Computed values

1. sapphire (Al2O3), Cu_{Al}, charge +1, spin 1/2, about C1 symmetry, nucleus: O with 3 Al at 1.88 to 1.98 Å and 1 Cu at 1.99 Å, 1.99 Å from the atom with the most spin: PBEsol on HSE06 geometries ¹⁷O hyperfine coupling (Axx + Ayy + Azz)/3 -32.2 MHz, A_dip(¹⁷O) (A∥ = A_iso + 2A_dip) -27.7 MHz, ¹⁷O quadrupole coupling constant -3.99 MHz, net spin within the atom's Voronoi cell 0.165 electrons
2. OsAl [Pm-3m]: TASK (remark: not checked against measurements) product of bulk resistivity and electron mean free path, ρ₀λ, for constant mean free path 5.58 ×10⁻¹⁶ Ω m²
3. ZrO2:Sc (Pca2₁, 6.25% cation-site substitution, 1.56% of O sites vacant for charge balance), (001) thin film, +1% epitaxial strain, one Zr30Sc2O63 SQS supercell, lowest unconstrained path found for ferroelectric switching of 32 f.u.: HSE06 on r2SCAN+rVV10 geometries theoretical E_gap (at the transition state) 5.2 eV
4. gas-phase dissociative electron attachment e⁻ + HfCl(OMe)3 → Hf(OMe)3 + Cl⁻: r2SCAN-D4//ωB97X-D3(BJ) (remark: not checked against measurements) thermochemical onset at 0 K 1.81 eV